DFT results

Task: estimate the HSE result for orthorhombic BaGd2Te4 [Pnma].
Answer: calculated smallest direct band-gap energy Eg,dir 1.46 eV and calculated band gap with SOC 1.27 eV

Task: estimate the HSE result for wurtzite-kesterite Ag2ZnSiS4.
Answer: calculated smallest direct band-gap energy Eg,dir 3.07 eV
Experiment gives it a band gap of 3.28 eV (monoclinic, direct).